HSE06 hybrid DFT predicts that a defect pair of Al substituting for Y and interstitial H in cubic Y<sub>2</sub>O<sub>3</sub> (charge 0, spin 1/2, on the Y site with 6 O at a mean 2.28 Å, about C1 symmetry, nucleus: Al with 4 O at 1.85 to 1.89 Å, part of the defect, 4.0 Å from the atom with the most spin) (remark: this charge is never the stable one; the isotropic part lacks core polarization) has a ²⁷Al principal hyperfine constant A<sub>ii</sub> (smallest in magnitude) of 0.13 MHz, a ²⁷Al principal hyperfine constant A<sub>ii</sub> (middle in magnitude) of -0.85 MHz and a largest-magnitude principal value of the ²⁷Al hyperfine tensor of -0.94 MHz. ωB97M-V//r2SCAN+rVV10 gives the reaction O-H* + O-In(NMe2)2* → (O)2In(NMe2)* + HNMe2 (later ligand exchange; following O-H* + In(NMe2)3 → O-In(NMe2)2* + HNMe2; the grafted In is bonded to two O of the surface) on hydroxylated bixbyite In<sub>2</sub>O<sub>3</sub>(111) with 3.4×10¹⁴ cm⁻² bridging OH groups (slab model with a 1.78 nm² lateral cell) (remark: not checked against measurements) an energy change of reaction up to the adsorbed products of 0.04 eV. rev-vdW-DF2 predicts that an ordered monolayer of the carboxylic acid C11H5F17O2 (R-COOH → RCOO* + ½ H2, R = 1H,1H,2H,2H-perfluorodecyl) on clean Au(111) (areal density 2.29 nm⁻², 1-molecule supercell) (remark: without the herringbone reconstruction) has a number of gauche defects in the chains of 0 per cell, an average number of bonds to the surface of 2 per molecule and an average O–Au bond length (molecule–surface) of 2.24 Å. r2SCAN with half a core hole gives an O atom (neighbours Ga at 1.84 Å (which has 4 O), Ga at 1.86 Å (4 O), Ga at 1.98 Å (3 O); 2.16 Å from the defect) at an O vacancy (charge 0; the missing O was bonded to 3 Ga; nearest metals Ga at 1.4 Å, Ga at 1.6 Å, Ga at 2.3 Å, Ga at 3.1 Å and Ga at 3.6 Å) in non-crystalline Ga<sub>2</sub>O<sub>3</sub> (remark: such values missed their lab check; a learned potential made the glass) a change in oxygen K-edge X-ray absorption onset energy from that of the same atom without the defect of -0.31 eV and an O K-edge absorption centroid shift relative to the same atom without the defect of -0.34 eV. HSE06 on r2SCAN geometries predicts that interstitial N at the core of the basal 30° Shockley partial dislocation with C core atoms in SiC (P6<sub>3</sub>mc) (4H polytype, Burgers vector 1/3⟨1-100⟩, line along ⟨11-20⟩, glide plane (0001), core structure: glide set, with its core atoms paired along the line, one defect per 12.3 Å of line) (remark: not checked against measurements) has an equilibrium charge state q at the dislocation core for E<sub>F</sub> = E<sub>VBM</sub> + E<sub>g</sub>/2 of 1 e, a ground-state charge of the defect in bulk material away from the dislocation, E<sub>F</sub> at the middle of the band gap of 0.00 e, a +1/-1 charge-state transition energy at the dislocation core, referenced to the bulk valence band edge of 1.80 eV, a charge transition level ε(+3/+1) in the bulk, relative to the VBM of 0.67 eV, a charge transition level ε(+1/0) in the bulk, relative to the VBM of 0.96 eV and a charge transition level ε(0/-1) in the bulk, relative to the VBM of 1.99 eV. r2SCAN-D4//ωB97X-D3(BJ) predicts that gaseous CoCp(NMe3) (name: (cyclopentadienyl)(trimethylamine)cobalt) (remark: not checked against measurements; the ion is at best metastable) has an E(neutral) − E(anion) at the optimised anion geometry (weakly bound fragments) of 1.20 eV. rev-vdW-DF2 predicts that ScBr<sub>3</sub> on the Al/Sc-terminated Al<sub>3</sub>Sc(111) surface at an initial Sc adatom coverage of 10.3 nm⁻² (slab area 1.16 × 10⁻¹⁴ cm² per cell) (remark: an adsorbed state may be short-lived; it may split as it lands) has an adsorbate net charge from Bader charge analysis of -1.05 e, an adsorption-induced work function shift Δφ of 0.41 eV and a harmonic ν<sub>max</sub> of the adsorbate of 228 1/cm. rev-vdW-DF2 predicts that Ir(100): cyclo[C(CH<sub>2</sub>)CHCHCHCH]* → cyclo[C(CH)CHCHCHCH]* + H* (remark: not checked against measurements) has a ΔE<sub>rxn</sub> (species adsorbed separately) of 0.10 eV.